cubic perovskite strontium ferrate(IV) was studied in vdW-DF-C09, where its enthalpy of formation equals -2.5 eV atom⁻¹.

Within r²SCAN, LaSbSc<sub>2</sub>O<sub>6</sub> (space group R32) is found to have an atomic volume of 13 A^3/atom.

Within r²SCAN, Ru<sub>5</sub>NiGe<sub>3</sub>Si<sub>3</sub> (space group Imm2) (+1.6% axial strain in the [010] direction) is found to have a cell parameter a of 4.153 Å, a lattice parameter b of 12.77 Å, a lattice constant c of 5.864 Å, a mass density of 9.252 g/cm3, a nearest-neighbor distance averaged over all atoms of 2.532 Å and a d<sub>min</sub>(Si–first shell) of 2.528 Å.

NaZnF3 (space group Pnma) (-1.5% biaxial strain in the (001) plane) was studied in CHGNet 0.3.0 (machine-learned potential), where its strain energy equals 1.882 meV atom⁻¹ and its ⟨σ<sub>∥</sub>⟩ (tension positive) equals -1.720 GPa.

Within HSE06@PBE, HfSnS<sub>3</sub>O (space group Cm) (+1.2% axial strain in the [010] direction) is found to have a computed bandgap energy of 1.4 eV.

Within r²SCAN, Cs<sub>3</sub>YBr<sub>6</sub> (space group Fm-3m) (under 6 GPa) is found to have a cell parameter a of 11.39 Å, a mass density of 4.343 g/cm3, a nearest-neighbor distance averaged over all atoms of 2.970 Å, a d<sub>min</sub>(Cs–first shell) of 3.040 Å, a largest Cs–ligand distance in the first coordination shell of 4.033 Å and a (V − V<sub>0</sub>)/V<sub>0</sub> of -20.86 %.

InGaAs2 (space group R-3m) (on the lattice of InGaTe2) was studied in CHGNet 0.3.0 (machine-learned potential) (remark: without LO-TO splitting), where its maximum zone-center phonon frequency (no LO-TO splitting) equals 128 cm-1.

RuRhAl<sub>2</sub> (space group Fm-3m) was studied in GGA-PBEsol, where its c<sub>44</sub> equals 125.4 GPa, its Poisson's ratio (Voigt–Reuss–Hill average) equals 0.255, its polycrystalline longitudinal sound velocity equals 6.888 km s⁻¹, its transverse sound velocity v<sub>t</sub> of the polycrystalline aggregate equals 3.948 km s⁻¹ and its Debye temperature from elastic constants equals 554.0 K.

Within PBE+D3(BJ), VPtS<sub>2</sub>Se<sub>2</sub> (space group P3m1) is found to have a DOS within ~0.4 eV of E<sub>F</sub> of 0.464 states/eV per atom, a degree of spin polarisation around E<sub>F</sub> of 61.49 % and a largest on-site spin moment of 1.223 μ_B.

LaBiFe<sub>2</sub>O<sub>6</sub> (space group R32) (FM spin arrangement) was studied in GGA-PBE, where its DOS within ~0.2 eV of E<sub>F</sub> equals 0.516 states/eV per atom, its degree of spin polarisation around E<sub>F</sub> equals -50.68 % and its largest on-site spin moment equals 2.904 μ_B.

ordered Sn<sub>0.5</sub>Si<sub>0.5</sub>O<sub>2</sub> (space group Cmmm) (in the GeSiO<sub>4</sub> lattice) was studied in GW (G₀W₀@PBEsol), where its computed minimum direct energy gap equals 6.458 eV.

Within rev-vdW-DF2, HfReS<sub>3</sub>Se (space group P3m1) (+1.5% shear, axes [1-100] and [0001]) is found to have a computed bandgap energy of 0.0 eV.